{"compound": "In3Ni3Rh3ScY2", "space_group": "Imm2, No. 44", "method": "SevenNet-l3i5 (machine-learned potential)", "remark": "doubtful", "energy of mixing from ScRhNiIn and YRhNiIn in the F-43m structure [meV/atom]": -13.97}